DFT results

We ran BEEF-vdW on rev-vdW-DF2 geometries on an ordered monolayer of the phosphonic acid C18H39O3P (R-PO(OH)2 → RPO3H* + ½ H2, R = octadecyl) on adsorbate-free Rh(111) surface (remark: not checked against measurements; a small difference, which magnifies errors) and found that its incremental reaction energy per added molecule (3.22 → 4.02 nm⁻², negative if exothermic) is -1.9 eV and its incremental reaction energy per added molecule (4.02 → 4.60 nm⁻², negative if exothermic) is -2.8 eV. We ran r²SCAN on a Ta dopant on a Zr site in m-ZrO2 (net spin 0 μB at charge +1 and 1 μB at charge 0) (remark: the host also self-traps holes; such values missed their lab check) and found that its emission FWHM at 0 K for hole capture in charge state 0 is 0.51 eV. When an extra Ni atom in amorphous Ta2O5 (charge 0, mean over cells' lowest sites) is calculated with r²SCAN (remark: not checked against measurements; a learned potential made the glass), the solution energy referenced to bulk Ni is 1.49 eV and the insertion energy relative to an isolated Ni atom is -3.10 eV. We ran HSE on a Lu dopant on a Hf site paired with the O vacancy in monoclinic HfO2 (space group P21/c) (in its lowest form at each charge) (remark: not checked against measurements) and found that its charge-state +1 relaxation volume, Fermi level pinned to the valence band edge is 3.6 Å³, its V_rel (q = +1, EF = CBM) is 3.7 Å³, its biaxial strain coefficient of the formation energy ((001) plane, tensile strain positive) in charge state +1, Fermi energy at the valence-band maximum is -39 meV/% and its dE^f/dε under [100] uniaxial tension, charge state +1, EF = EV is 1 meV/%. When the band of the C-C stretch of CH2 bonded to C and Ru (mixed with the C-C stretch of CH3 bonded to C; one mode per cell) at the reacting site after the step Ru(dmbd)(CO)3 → Ru(dmbd)(CO)2* + CO* (dmbd = 2,3-dimethylbutadiene) on bare molybdenum (110) substrate (1.1 nm² cell) is calculated with r²SCAN+rVV10 (remark: such values missed their lab check in r2SCAN+rVV10; the product may have lower forms), the ω_harm is 1286 cm⁻¹. We ran rev-vdW-DF2//r²SCAN+rVV10 on the reaction N-SiH2(NEt2)* + NH2 → N-SiH(NH2)(NEt2)* + H (ligand's substitution by a radical; following N-H* + SiH2(NEt2)2 → N-SiH2(NEt2)* + HNEt2; the grafted Si is bonded to one NH of the surface) on β-Si3N4(0001) surface with 6.0 NH2/nm² and 6.0 NH/nm² (1.50 nm² cell) (remark: not checked against measurements) and found that its overall reaction energy, from separated reactants to separated products is -0.69 eV, its reaction energy from separated reactants to adsorbed products, before desorption is -0.90 eV and its desorption energy E_des (gaseous product) is 0.21 eV. We ran harmonic transition-state theory on rev-vdW-DF2 on surface Ni(CO)4 splitting into Ni(CO)3 and CO, all adsorbed, on Ni/Si-terminated NiSi(111) precovered with 4.3 I per nm² (1.16 nm² cell) (remark: this method missed its lab check on clean surfaces' barriers; may be too fast, as any rise to the separated fragments isn't counted) and found that its log10(kf/s⁻¹) at 200 °C is 4.2, its log10(kf/s⁻¹) at 300 °C is 5.1, its log10(kf/s⁻¹) at 400 °C is 5.6 and its base-10 logarithm of the reaction probability per incident gas molecule at 300 °C, if not blocked by the layer is -8.2. When polar orthorhombic (Pca21) Hf0.25Zr0.75O2 with Ba on 3.12% of the cation sites and compensating vacancies on 1.56% of the O sites (stress-free, one quasi-random Zr24Hf7BaO63 cell, single domain, axis 1 the long one and 3 along the polarization as counted from fluorite) is calculated with DFT-LDA (remark: not checked against measurements), the second-order elastic constant C11 is 386 GPa, the second-order elastic constant C22 is 359 GPa, the second-order elastic constant C33 is 354 GPa, the second-order elastic constant C23 is 120 GPa, the second-order elastic constant C13 is 122 GPa and the second-order elastic constant C12 is 153 GPa. We ran DFT-LDA on wurtzite ZnO with 2.08% of the anions replaced by S (stress-free, Zn48O47S cell, uniform polarization reversal through the layered hexagonal structure) (remark: not checked against measurements) and found that its ferroelectric switching barrier is 131.6 meV per formula unit, its energy of the switched state relative to the initial state, with the dopant sites unchanged is 0.0 meV per formula unit and its ½ΔP on switching, c-axis component is 87.7 μC/cm². We ran harmonic transition-state theory on optB88-vdW//rev-vdW-DF2 on the reaction MoN(PF3)3* → Mo(PF3)3* + N* on Mo/N-terminated β-Mo2N(001) (remark: the same calculation in rev-vdW-DF2 missed its lab check on barriers; the program warned about an electronic state) and found that its log10(kf/s⁻¹) at 200 °C is 11.6, its log10(kf/s⁻¹) at 300 °C is 11.9 and its log10(kf/s⁻¹) at 400 °C is 12.1. We ran optB88-vdW//rev-vdW-DF2 on CHCCHCCH(ads) on Ir(100) (remark: the same calculation in rev-vdW-DF2 missed its lab check) and found that its formation energy referenced to gas-phase CH4 and H2 is 4.34 eV. We ran PBE0-D3(BJ)/SMD//B3LYP-D4 on the aqueous cleavage of the Si-N bond of SiCl(OH)2-NHSiH3 (a cluster model of nitride with leftover Cl) by F⁻ (3 further explicit waters, etchant at 1 mol/L, associative path) (remark: this method missed its lab check; the change with temperature is unreliable; ωB97M-V's Si-N barriers are far below those from measured etch rates) and found that its log10 of the per-bond transition state theory rate in s⁻¹ at 80 °C in 1 M etchant is 1.9. When an In atom (bonded to 6 O; to 5 O without the defect; 3.41 Å from the defect) at an O vacancy with one H 2.6 Å away (charge -1; as H on metal; the missing O was bonded to 2 In and 2 Zn; the metals nearest to the vacant site are In at 1.6 Å, In at 2.0 Å, Zn at 2.2 Å, Zn at 2.3 Å and Ga at 3.4 Å) in underdense amorphous InGaZnO4 of density 5.24 g/cm³ is calculated with LAK on r²SCAN geometries (remark: such values missed their lab check, which had only other elements; a learned potential made the glass; metals trap two of the electrons, and in HSE06 such forms are almost never as stable as charge +1; the sign means little, as η is near 1), the C_Q(¹¹⁵In) is -245 MHz. When the etch step (*CH2)SiF(CH3)2 + H2O(g) → *CH3 + SiF(CH3)2(OH)(g) (H2O breaking the last Si-C back bond) on α-cristobalite SiO2 cut along the (101) plane and hydroxylated to 4.9 Q³ Si–OH groups per nm² (1.63 nm² cell) is calculated with r²SCAN+rVV10, the Si-O distance at the transition state (a bond that the reaction forms) is 1.85 Å, the C-H distance at the transition state (a bond that the reaction forms) is 1.31 Å, the scissile O–H bond length in the transition structure is 1.31 Å, the scissile Si–C bond length in the transition structure is 2.22 Å and the lower limit for the imaginary reaction-coordinate frequency of the activated complex is 1028 cm⁻¹. When vacancy-assisted Pd migration in Re (space group P63/mmc) (on Re's site, paired with a vacancy of Re) is calculated with PBEsol on r²SCAN geometries (remark: the same calculation in r2SCAN missed its lab check on differences between solutes), the Ea for diffusion, equilibrium cv is 5.35 eV and the Q at fixed vacancy concentration is 1.86 eV. We ran rev-vdW-DF2 on a single F-for-Se substitution in a freestanding 2H-WSe2 monolayer strained in plane to εxx = εyy = −2% (remark: such values missed their lab check) and found that its charge-state transition level (0/+1) referenced to the VBM is 0.79 eV, its charge-state transition level (0/+1) under the CBM is 0.76 eV, its charge-state transition energy E(+1/0) on the absolute vacuum scale is -4.45 eV, its charge-state transition level (-1/0) referenced to the VBM is 1.33 eV, its charge-state transition level (-1/0) under the CBM is 0.22 eV and its charge-state transition energy E(0/-1) on the absolute vacuum scale is -3.91 eV. When Rh in an interstitial position in tantalum nitride (TaN) (space group P-62m) is calculated with optB86b-vdW on r²SCAN geometries (remark: not checked against measurements; may not be converged with the cell's size; it pushes an atom of N off its site), the solution energy of Rh relative to bulk Rh is 6.94 eV. When the etch step CHF3(g) → CHF2 (on 2 Zr) + F (on 1 Zr) (CHF3 breaking its C-F bond) on bare ZrN(100) (1.36 nm² cell) is calculated with r²SCAN+rVV10 (remark: its electronic state is in doubt), the r(F-C) at the TS, bond broken is 1.70 Å and the lower bound on the barrier's imaginary frequency along the reaction coordinate at the transition state is 761 cm⁻¹. We ran LAK on r²SCAN geometries on an In atom (bonded to 5 O; 3.48 Å from the defect) at an O vacancy (charge +2; the missing O was bonded to 2 In, 1 Ga and 1 Zn; nearest metals In at 2.1 Å, Ga at 2.4 Å, In at 2.7 Å, Zn at 2.7 Å and In at 3.5 Å) in a-InGaZnO (In:Ga:Zn = 2:1:1) (remark: such values missed their lab check, which had only other elements; a learned potential made the glass) and found that its C_Q(¹¹⁵In) is -313 MHz. We ran LAK on r²SCAN geometries on a Zn atom (bonded to 4 O; to 5 O without the defect; 3.17 Å from the defect) at an O vacancy (charge +2; the missing O was bonded to 3 In; nearest metals In at 2.3 Å, In at 2.4 Å, In at 2.5 Å, Zn at 3.2 Å and In at 3.4 Å) in a-InGaZnO (In:Ga:Zn = 2:1:2) (remark: such values missed their lab check; a learned potential made the glass; includes a lasting rearrangement of the glass) and found that its QCC C_Q for Zn-67 is 25.8 MHz. We ran r²SCAN on ZnO in the P63mc structure containing 5.9×10²⁰ niobium impurities per cubic centimeter on 1.39% of the zinc lattice positions (periodic array of neutral dopants, at the undoped r2SCAN lattice, site symmetry m, no spin-orbit coupling) (remark: not checked against measurements; another form is close in energy, and other methods may prefer it; one dopant per cell can't show mixed charge states) and found that its number of conduction-band electrons per donor is 2. We ran HSE06 on r²SCAN+rVV10 geometries on (La, Cl)-codoped TiO2 in the α-PbO2 structure (1 La_Ti + 1 Cl_O in 16 f.u.) (lowest arrangement found, stress-free) (remark: the same calculation in r2SCAN+rVV10 missed its lab check; the rutile cell can't hold a distortion that may lower it; the α-PbO2-type cell is partly reconstructed; these methods wrongly put other TiO2 phases below rutile; the α-PbO2-type cell's phonons weren't tested) and found that its relative energy (rutile = 0) is -15.4 meV per formula unit. We ran r²SCAN on indium substituting for hafnium near the interface of amorphous HfO2 on amorphous In2O3 (0.4 Å into the amorphous HfO2 from interface 1, at a site bonded to 6 O) (remark: one site in one model; shallow levels aren't counted) and found that its energetically favored charge state with the Fermi level at the top of the valence band of amorphous In2O3 is 1 e and its stable charge q with the Fermi energy at the amorphous In2O3 conduction-band edge is -1 e. We ran ωB97M-V//ωB97X-D3(BJ) on the protonolysis reaction RuF5 + HN(CH3)2 → Ru(N(CH3)2)F4 + HF in the gas phase and found that its Eckart tunneling correction at the highest TS on the quartet (S = 3/2) path, 100 °C is 1, its Eckart tunneling correction at the highest TS on the quartet (S = 3/2) path, 200 °C is 1, its Eckart tunneling correction at the highest TS on the quartet (S = 3/2) path, 300 °C is 1 and its Eckart tunneling correction at the highest TS on the quartet (S = 3/2) path, 400 °C is 1.